Calculated properties

Within DFT (PBEsol), cobalt metal (space group P63/mmc) (under a constant hydrostatic pressure of 8 GPa, in tension along [2-1-10], other stresses relaxed, stress and strain counted from the hydrostatic state) is found to have a transverse strain ε_[0001] under an applied tensile strain of 10% of -2.0 %.

An O atom (bonded to 1 In and 3 Zn; 3.63 Å from the defect) at interstitial H (charge -1; as a hydroxyl; nearest metals Zn at 2.6 Å, In at 2.6 Å, Zn at 3.0 Å, In at 3.0 Å and In at 3.2 Å) in amorphous phase of In-Ga-Zn-O with 5:1:3 cation stoichiometry was studied in r2SCAN meta-GGA (remark: such values missed their lab check; a learned potential made the glass; it may ionize in a larger cell; metals trap two of the electrons, and in HSE06 such forms are almost never as stable as charge +1; includes a lasting rearrangement of the glass), where its C_Q (e²qQ/h) of ¹⁷O equals -2.49 MHz and its EFG asymmetry parameter η equals 0.55.

Within r2SCAN+rVV10 with spin–orbit coupling, freestanding monolayer h-BN with Pb substituted at the B site (remark: the conduction band edge is a weakly bound state; such values missed their lab check) is found to have a (+1/0) donor level below the conduction band of 5.54 eV and a (0/−1) acceptor level below the conduction band of 3.53 eV.

Within a collision-limit estimate on CCSD(T)//PBE0-D3(BJ), the gas-phase reaction BH3(py) → BH3 + pyridine (py: pyridine) (remark: not checked against measurements) is found to have a log10 of an upper bound on the high-pressure rate constant in s⁻¹ at 200 °C of 2.6, a log10 of an upper bound on the high-pressure rate constant in s⁻¹ at 300 °C of 5.2 and a log10 of an upper bound on the high-pressure rate constant in s⁻¹ at 400 °C of 7.0.

Within r2SCAN meta-GGA, the Shockley partial with its Burgers vector at 30° to the dislocation line in carbon (space group Fd-3m) (Burgers vector 1/6⟨112⟩, line along ⟨110⟩, glide plane (111), core structure: shuffle set, without the glide set's core column, dipole array with cores 12 Å apart) (remark: not checked against measurements) is found to have a most acute bond angle at the dislocation core of 102 degrees, a largest bond angle in the core of 120 degrees, a lower bound of the signed atomic volume change (Voronoi, vs. bulk) at the core of -5.2 % and an upper limit of the per-atom Voronoi volume change with respect to the perfect crystal, core region of 32.8 %.

wurtzite AlN with 8.33% La on the cation sublattice ((0001) film at -1% biaxial strain, one quasi-random Al44La4N48 cell) was studied in r2SCAN+rVV10 (remark: not checked against measurements), where its lattice constant a equals 3.148 angstrom and its lattice constant c equals 5.107 angstrom.

Within HSE06 hybrid DFT, the Ir_Si defect in elemental silicon (neutral, 1 unpaired electron) (remark: rough, as its electronic state depends on the k-points) is found to have a minimum principal value of the onsite force-constant tensor Φii of the iridium atom of 17.3 eV/Å², a middle eigenvalue of the on-site force-constant matrix of Ir of 17.3 eV/Å² and an Ir self-force constant along the stiffest principal axis of 19.8 eV/Å².

the reaction Ti(N(CH3)2)2* + H* → Ti(N(CH3)2)* + HN(CH3)2* on Al-terminated Al3Ti(110) was studied in rev-vdW-DF2 (remark: this method puts whole depositions too far uphill; the program warned about an electronic state), where its reaction energy with each species adsorbed separately equals 0.74 eV.

An In atom (neighbours O at 2.06, 2.17, 2.22 and 2.34 Å; H at 1.93 and 1.94 Å; nearest metal In at 2.88 Å; 1.93 Å from the defect) at an O vacancy holding two H (charge 0; as two H on metals; the missing O was bonded to 2 In and 2 Zn; nearest metals In at 2.2 Å, In at 2.2 Å, Zn at 2.6 Å, Zn at 3.1 Å and In at 3.7 Å) in amorphous phase of In-Ga-Zn-O with 2:1:2 cation stoichiometry was studied in LAK on r2SCAN geometries (remark: such values missed their lab check, which had only other elements; a learned potential made the glass; the sign means little, as η is near 1), where its indium-115 quadrupolar coupling C_Q equals -216 MHz and its EFG asymmetry parameter η equals 0.97.

Si–Si oxidation by HO2⁻(aq) in silicon modeled as the SiH2(OH)-Si(SiH3)3 cluster (3 further explicit waters, etchant at 1 mol/L, multistep oxidation) was studied in PBE0-D3(BJ)/SMD//B3LYP-D4 (remark: this method missed its lab check), where its largest free energy barrier at 25 °C measured from the reactants or any preceding minimum equals 45.3 kJ mol⁻¹ and its log10 of the pseudo-first-order Eyring rate constant per bond in s⁻¹ at 25 °C and 1 mol/L etchant equals 4.9.

Within r2SCAN meta-GGA, vanadium on the Hf site in m-hafnium dioxide (in its lowest form at each charge) (remark: not checked against measurements) is found to have a (+1/0) donor level above the valence band of 1.33 eV, a pressure coefficient of ε(+1/0) − EV of 3 meV/GPa and a rate of change with pressure of EC − ET for the (+1/0) level of 2 meV/GPa.

Within r2SCAN meta-GGA, the CTB on (10-11) in ruthenium metal (space group P63/mmc) (remark: rough) is found to have an excess volume per unit fault area, ΔV/A of 0.06 angstrom.

wurtzite ZnO with 25% Be on the cation sublattice ((0001) film at +1% biaxial strain, one quasi-random Zn36Be12O48 cell) was studied in r2SCAN+rVV10, where its volume per cation site equals 20.77 Å^3, its c/a lattice parameter ratio equals 1.580, its ū (cell-averaged internal parameter) equals 0.3845 and its mean in-plane stress (tensile positive) equals 2.6 GPa.

Within RPBE ΔSCF on r2SCAN+rVV10 geometries, a surface Ru atom (bonded to 6 Al and 4 Ru, and to Ga of the adsorbate; level with the adsorbate-free surface's top heavy atom; one of 2 alike) beside reacted GaEt3 (split into C2H5Ga (on Al and Ru) and 2 × C2H5 (on Ru)) on bare, unpassivated (110) RuAl (coverage 1.00 per nm²) (remark: its lab check passed, but had no case like this; other products may be lower) is found to have a ΔEB(Ru 3d5/2) relative to the substrate line of 0.00 eV.

Within r2SCAN meta-GGA, alpha-Ti (space group P63/mmc) (remark: not checked against measurements; the lattice has imaginary phonons at 295 K in one or more functionals) is found to have a fraction of the total Fermi surface area in closed hole pockets of 43 % and a contribution of closed electron sheets to the total Fermi surface area of 57 %.

Within ωB97M-V/C-PCM//B3LYP-D4, the aqueous cleavage of the Ge-O bond of Ge(OH)3-OSiH3 (a cluster model of SiGe's oxide) by H2PO4⁻ (3 further explicit waters, etchant at 1 mol/L, an alternative to the lowest path found, associative path) (remark: this method missed its lab check) is found to have a largest free energy barrier at 25 °C measured from the reactants or any preceding minimum of 39.0 kJ mol⁻¹.

Within HSE06 on r2SCAN geometries, C-doped InP (F-43m, 7.3×10²⁰ cm⁻³, 3.7% of P sites substituted) (periodic array of neutral dopants, at the undoped r2SCAN+rVV10 lattice, no spin-orbit coupling) (remark: this method missed its lab check) is found to have an absorption-edge blueshift of 0.219 eV, a hole optical effective mass of 0.506 m_e and a ħω_p of 1.41 eV.

The reaction Ru(EtCp)2 → C14H17Ru* + H* (by C-H scission, and then H2O leaves to the gas, taking the surface's OH with it; Ru(EtCp)2 = bis(ethylcyclopentadienyl)ruthenium) on Cu2O(100) with 5.6 bridging OH per nm² (a model of copper's native oxide) (1.43 nm² cell, gas at 10 Pa) was studied in transition-state theory on r2SCAN+rVV10 (remark: this method missed its lab check on sticking probabilities; an upper limit), where its log10 of the net rate per site in s⁻¹ at 150 °C, ignoring competing reactions equals -5.7, its log10 of the net rate per site in s⁻¹ at 250 °C, ignoring competing reactions equals -4.7, its log10 of the net rate per site in s⁻¹ at 350 °C, ignoring competing reactions equals -4.0 and its log10 of the net rate per site in s⁻¹ at 450 °C, ignoring competing reactions equals -3.4.

Within PBE0-D3(BJ)/SMD//B3LYP-D4 with no outer waters and a literature proton hydration energy, H⁺ release from aqueous [SrF(H2O)7]⁺ to form dissolved [SrF(OH)(H2O)6] (remark: the same calculation in ωB97M-V/SMD missed its lab check; the method's mean absolute error on like measurements is 4.1 log units) is found to have a pK_a at 25 °C of 18.2.

Within PBE0-D3(BJ)//ωB97X-D3(BJ), the gas-phase dissociative ionization e⁻ + Rh(acac)(CO) → Rh(acac) + CO⁺ + 2 e⁻ (acac: acetylacetonato) (remark: not checked against measurements; a ground state's spin is unsure) is found to have a 0 K thermochemical threshold energy of 16.37 eV.

Within RPBE//r2SCAN+rVV10, the reaction Cl(g) → Cl(surface) on InP(110) + 5.4 Cl/nm² (adsorbed on the bare surface) (1.47 nm² cell) (remark: r2SCAN+rVV10 missed its lab check on metals; a rebuilt layer, which a real surface needn't reach) is found to have a coverage-averaged reaction energy, 0 → this coverage of -2.81 eV.

the gas-phase dissociation TeHEt⁺ → TeH + C2H5⁺ was studied in ωB97M-V//ωB97X-D3(BJ) (remark: not checked against measurements), where its E_diss at 0 K equals 1.88 eV.

loss of one Cl atom from adsorbed WOCl4 to the surface, forming WOCl3* and Cl*, on Si-terminated WSi2(112) in the tetragonal phase was studied in harmonic transition-state theory on optB88-vdW//rev-vdW-DF2 (remark: the same calculation in rev-vdW-DF2 missed its lab check on barriers; the surface itself rearranges; the barrier may be too low, as DFT didn't follow the whole path; the saddle is mainly another motion than the bond's breaking), where its log10 kb (s⁻¹ per site, unit coverages) at 300 °C equals 0.2.

A Zn atom (bonded to 5 O; 3.83 Å from the defect) at an O vacancy holding two H (charge 0; as two H on metals; the missing O was bonded to 3 In and 1 Zn; nearest metals Zn at 1.9 Å, In at 2.2 Å, In at 2.2 Å, In at 2.3 Å and Ga at 3.1 Å) in InGaZnO4 (amorphous, quench rate = 3 K/ps) was studied in r2SCAN meta-GGA (remark: such values missed their lab check; a learned potential made the glass), where its electric quadrupole interaction constant C_Q(⁶⁷Zn) equals -23.7 MHz and its EFG asymmetry parameter η equals 0.55.

A free-standing 1.83 nm thick (111) film of TiN (space group Fm-3m) (15 atomic layers, both faces Ti-terminated) was studied in r2SCAN meta-GGA (remark: magnetic here, unlike the bulk, perhaps spuriously), where its maximum magnetic moment per atomic site equals 0.49 μ_B, its algebraically smallest magnetic moment on any atom (largest moment defined as positive) equals -0.12 μ_B and its Σμ_i over all atoms in the 15-atom cell equals 0.78 μ_B.

Tricarbonyl(trimethylenemethane)ruthenium adsorbed on a full inhibitor layer of tris(dimethylamino)(methyl)silane (bound by SiMe(NMe2)3 + H* → SiC5H15N2* + C2H7N; 1.4 per nm²) on amorphous SiO2 with 4.1×10¹⁴ OH/cm² (1.45 nm² cell) was studied in transition-state theory on ωB97M-V//r2SCAN+rVV10 (remark: not checked against measurements; one patch of a glass that a learned potential made; the slab has a lower form; with estimated vibrations), where its Arrhenius desorption activation energy of the intact molecule at 250 °C equals 0.58 eV, its log10 of the rate constant for non-dissociative desorption in s⁻¹ at 150 °C equals 10.6, its log10 of the rate constant for non-dissociative desorption in s⁻¹ at 250 °C equals 12.0 and its log10 of the rate constant for non-dissociative desorption in s⁻¹ at 350 °C equals 12.8.

the transition structure for formation of HfHCl3 and SiHCl3 via gas-phase ligand exchange of HfCl4 with SiH2Cl2 (singlet path, step 2 of 2) was studied in ωB97X-D3(BJ), where its hafnium–chlorine distance for the bond that the reaction cleaves equals 2.92 angstrom, its MBO of the Hf–Cl bond that breaks in the reaction equals 0.19, its silicon–hydrogen distance for the bond that the reaction cleaves equals 3.24 angstrom, its MBO of the Si–H bond that breaks in the reaction equals 0.00, its r(Hf–H) for the bond made in the reaction equals 1.84 angstrom and its Mayer bond order for the hafnium–hydrogen bond established in the course of the reaction equals 0.97.

the reaction of InCl3 with SiH2Cl2 to form In(SiHCl2)Cl2 and HCl in the gas phase was studied in PW6B95-D3(BJ)//ωB97X-D3(BJ) (remark: not checked against measurements), where its 298 K reaction enthalpy equals 64.2 kJ mol⁻¹.

a pair of neutral O and Mn atoms in vacuum (lowest electronic state found, classical scattering by the repulsive part of the potential, O striking Mn at rest, by laboratory energy) was studied in scalar-relativistic r2SCAN (remark: not checked against measurements), where its Sn(E = 129 eV) equals 87.8 eV Å², its Sn(E = 387 eV) equals 157 eV Å², its Sn(E = 1291 eV) equals 263 eV Å² and its Sn(E = 3874 eV) equals 334 eV Å².

the reaction Ir(CH3NC(CH2)NCH3)* → Ir* + CH3NC(CH2)NCH3* on Si-terminated IrSi(011) (axes b < a < c) was studied in RPBE//rev-vdW-DF2, where its ETS − EIS, with the adsorbed reactant as initial state equals 1.08 eV.

The Mn_i defect in germanium was studied in r2SCAN with HSE06 band edges (remark: an unsure finite-size correction; a lower state may be missing; a charge may not be stable; such peaks were too low in GaN; this method missed its lab check on levels), where its photoluminescence peak energy for radiative recombination of a conduction-band electron with the defect in charge state +2 equals 0.40 eV.

Within r2SCAN+rVV10, the reaction HfCp(NMe2)3 → C11H22HfN3* + H* (by C-H scission; HfCp(NMe2)3 = (cyclopentadienyl)tris(dimethylamido)hafnium) at a full inhibitor layer of benzenethiol (bound by PhSH → C6H5* + S* + ½ H2; 2.0 per nm²), less one molecule per cell, on pristine W(110) (1.48 nm² cell) is found to have a C–H distance between the reacting atoms in the transition state of 1.44 angstrom, a H–W distance between the reacting atoms in the transition state of 1.86 angstrom and a C–W distance between the reacting atoms in the transition state of 2.23 angstrom.